Computed values

Formula & Symmetry & System & Functional & Mean isomer shift δ with respect to EuF$_{3}$ [mm/s] \\
\hline
Eu3Ag2In9 & Immm & 151Eu Mössbauer spectrum & r2SCAN & -11.1 \\
K$_{2}$Na$_{2}$Eu$_{4}$Ta$_{2}$O$_{13}$ & C2/c & europium-151 Mössbauer spectra & r2SCAN & 1.0 \\
Eu$_{5}$SiO$_{4}$Cl$_{6}$ & C2/c & europium-151 Mössbauer spectra & r2SCAN & -14.1 \\
Eu$_{7}$Cl$_{2}$F$_{12}$ & P$\bar{6}$ & europium-151 Mössbauer spectra & r2SCAN & -14.6 \\
KEu$_{2}$TaO$_{6}$ & C2/m & europium-151 Mössbauer spectra & r2SCAN & 1.0 \\
Eu$_{5}$(BO$_{3}$)$_{3}$Cl & C222$_{1}$ & europium-151 Mössbauer spectra & r2SCAN & -13.2 \\
EuReN$_{3}$ & C2/c & europium-151 Mössbauer spectra & r2SCAN & -8.4 \\
KEu2I5 & P21/c & 151Eu Mössbauer spectrum & r2SCAN+rVV10 & -14.2 \\
EuOsO$_{4}$ & P$\bar{1}$ & europium-151 Mössbauer spectra & r2SCAN & -1.5 \\